Computed values

## TaNa2CsS4 (#121), lead-for-sodium substitution, site fraction 1/8
TASK results
net magnetic moment of the simulation cell (spin only): 1 Bohr magnetons
maximum site-projected spin moment: 0.195 Bohr magnetons

## α-silver gallium oxide, lead-for-silver substitution, site fraction 1/7
LDA results
remark: doubtful
net magnetic moment of the simulation cell (spin only): 0.161 Bohr magnetons
maximum site-projected spin moment: 0.027 Bohr magnetons

## AlIn2N3 (#8), neutral missing indium atom (site 3 of 4), 36 atoms/cell
PBEsol results
net magnetic moment of the simulation cell (spin only): 2.998 Bohr magnetons
maximum site-projected spin moment: 0.434 Bohr magnetons

## BeSrSbH (#156), tin-for-antimony substitution, site fraction 1/9
r²SCAN results
net magnetic moment of the simulation cell (spin only): 1 Bohr magnetons
maximum site-projected spin moment: 0.200 Bohr magnetons

## α-gallium oxide (#167), hafnium-for-gallium substitution, 25% Hf doping
r²SCAN results
remark: doubtful: the moment doesn't fit the electron count, so bands are partly filled on this k-mesh
net magnetic moment of the simulation cell (spin only): 0.861 Bohr magnetons
maximum site-projected spin moment: 0.189 Bohr magnetons

## OsRuSrO6 (#149), nitrogen-for-oxygen substitution, 16.7% N doping
LDA results
remark: doubtful: the moment doesn't fit the electron count, so bands are partly filled on this k-mesh
net magnetic moment of the simulation cell (spin only): 0.802 Bohr magnetons
maximum site-projected spin moment: 0.609 Bohr magnetons

## 4H-silicon carbide, rhenium-for-silicon substitution (site 1 of 2), site fraction 1/16
r²SCAN results
net magnetic moment of the simulation cell (spin only): 1 Bohr magnetons

## red lead (Pb3O4) (#55), tantalum-for-lead substitution (site 1 of 2), site fraction 1/12
PBEsol results
remark: doubtful
net magnetic moment of the simulation cell (spin only): 0.333 Bohr magnetons
maximum site-projected spin moment: 0.059 Bohr magnetons

## Mo3Ni2O8 (#186), neutral missing oxygen atom (next to 3 Mo), 26 atoms/cell
r2SCAN+rVV10 results
net magnetic moment of the simulation cell (spin only): 8 Bohr magnetons
maximum site-projected spin moment: 1.663 Bohr magnetons

## Ga2AgNaS4 (#82), neutral silver-on-gallium antisite defect (site 1 of 2), 32 atoms/cell
PBEsol+D3 results
net magnetic moment of the simulation cell (spin only): 1.907 Bohr magnetons
maximum site-projected spin moment: 0.258 Bohr magnetons

## Ba2AuO2Br (R-3m), Te substituting for Br, 1 in 4
vdW-DF2 results
net magnetic moment of the simulation cell (spin only): 0.999 Bohr magnetons
maximum site-projected spin moment: 0.256 Bohr magnetons

## zinc indium selenide (ZnIn2Se4), lithium-for-zinc substitution in a sheet, site fraction 1/4
WC results
remark: doubtful: the moment doesn't fit the electron count, so bands are partly filled on this k-mesh
net magnetic moment of the simulation cell (spin only): 0.633 Bohr magnetons
maximum site-projected spin moment: 0.075 Bohr magnetons

## germanium disulfide (GeS2) (#122), sodium-for-germanium substitution, site fraction 1/10
MS-B86bl results
net magnetic moment of the simulation cell (spin only): 0.999 Bohr magnetons
maximum site-projected spin moment: 0.323 Bohr magnetons

## MoNiSrBaO6 (#216), aluminum-for-nickel substitution, site fraction 1/4
PBEsol results
remark: doubtful: the moment doesn't fit the electron count, so bands are partly filled on this k-mesh
net magnetic moment of the simulation cell (spin only): 5.65 Bohr magnetons
maximum site-projected spin moment: 1.454 Bohr magnetons

## Cr2Se2ClI (#25), sulfur-for-iodine substitution, site fraction 1/4
rSCAN results
net magnetic moment of the simulation cell (spin only): 23 Bohr magnetons
maximum site-projected spin moment: 3.132 Bohr magnetons

## NpLi2Na2O5 (#8), platinum-for-sodium substitution (site 1 of 2), site fraction 1/8
LDA+U results
net magnetic moment of the simulation cell (spin only): 5 Bohr magnetons

## Sn3HfS6Se2 (#6), neutral missing selenium atom (site 2 of 2), 24 atoms/cell
HSE06+D3(BJ) results
remark: doubtful
net magnetic moment of the simulation cell (spin only): 0.500 Bohr magnetons
maximum site-projected spin moment: 0.047 Bohr magnetons

## AuCo2Zr2 (#127), neutral cobalt-on-zirconium antisite defect, 30 atoms/cell
PBEsol results
remark: doubtful
net magnetic moment of the simulation cell (spin only): 2.748 Bohr magnetons

## hexagonal magnesium boron nitride, selenium-for-boron substitution, 25% Se doping
WC results
remark: doubtful
net magnetic moment of the simulation cell (spin only): 0.102 Bohr magnetons
maximum site-projected spin moment: 0.037 Bohr magnetons

## ordered Mg0.5Zn0.5O (#122), lithium-for-zinc substitution, +0.75% equibiaxial strain parallel to (001), Li doping level 12.5%
PBEsol results
remark: doubtful: the moment doesn't fit the electron count, so bands are partly filled on this k-mesh
net magnetic moment of the simulation cell (spin only): 0.871 Bohr magnetons
maximum site-projected spin moment: 0.078 Bohr magnetons

## Cu2BeBr4 (#121), tellurium-for-bromine substitution, site fraction 1/20
r2SCAN+rVV10 results
net magnetic moment of the simulation cell (spin only): 1 Bohr magnetons
maximum site-projected spin moment: 0.229 Bohr magnetons

## D019 WCo3 (P63/mmc), Y substituting for W, 1 in 6
PBEsol results
remark: doubtful
net magnetic moment of the simulation cell (spin only): 0.001 Bohr magnetons
spin polarisation near the Fermi level: -1.49 %

## Zn2MgSe2Te (#44), bismuth-for-magnesium substitution, site fraction 1/5
PBEsol results
net magnetic moment of the simulation cell (spin only): 1 Bohr magnetons
maximum site-projected spin moment: 0.262 Bohr magnetons

## Ruddlesden-Popper Sr2TiO4 (I4/mmm), P substituting for O (next to 2 Ti), 1 in 20
PBEsol results
net magnetic moment of the simulation cell (spin only): 1 Bohr magnetons
maximum site-projected spin moment: 0.278 Bohr magnetons

## Cu2LaO4 (#88), neutral missing copper atom, 28 atoms/cell
HSE06 results
net magnetic moment of the simulation cell (spin only): 1 Bohr magnetons
maximum site-projected spin moment: 0.686 Bohr magnetons

## In6N2P3As (#8), silicon-for-arsenic substitution, site fraction 1/4
r2SCAN+D4 results
remark: doubtful
net magnetic moment of the simulation cell (spin only): 0.250 Bohr magnetons
maximum site-projected spin moment: 0.054 Bohr magnetons

## SnHfSe4 (#164), gallium-for-tin substitution, site fraction 1/6
PBEsol results
remark: doubtful: the moment doesn't fit the electron count, so bands are partly filled on this k-mesh
net magnetic moment of the simulation cell (spin only): 0.753 Bohr magnetons
maximum site-projected spin moment: 0.122 Bohr magnetons

## FeThH6 (#166), uranium-for-thorium substitution, site fraction 1/4
TASK results
net magnetic moment of the simulation cell (spin only): 2 Bohr magnetons
maximum site-projected spin moment: 2.107 Bohr magnetons

## K4Cu2SbBi (Amm2), Sn substituting for Sb, 1 in 4
DD-RSH-CAM results
remark: doubtful
net magnetic moment of the simulation cell (spin only): 1 Bohr magnetons

## CuAu-type copper indium sulfide, titanium-for-indium substitution, site fraction 1/8
LDA results
remark: doubtful
net magnetic moment of the simulation cell (spin only): 0.000 Bohr magnetons
maximum site-projected spin moment: 0.000 Bohr magnetons

## SnMn2S6 (#12), neutral manganese interstitial, 27 atoms/cell
rVV10 results
net magnetic moment of the simulation cell (spin only): 21 Bohr magnetons
maximum site-projected spin moment: 3.948 Bohr magnetons

## Ni2SrF6 (#162), platinum-for-nickel substitution, site fraction 1/6
LDA+U results
net magnetic moment of the simulation cell (spin only): 8 Bohr magnetons
maximum site-projected spin moment: 1.764 Bohr magnetons